First-principles data

Q: What does PBEsol give for a neutral P vacancy in Ga4PAs3 (Amm2) (32-atom cell) (remark: doubtful: the moment doesn't fit the electron count, so bands are partly filled on this k-mesh)?
A: The total magnetization of the cell is 0.661 μ_B and the maximum site-projected spin moment is 0.069 μ_B.

Q: What does HSE06 give for a (001) slab of Y5Ir2 intermetallic (approximately 7 Å thick, with Ru on the outermost Ir sites)?
A: The work function is 3.1 eV.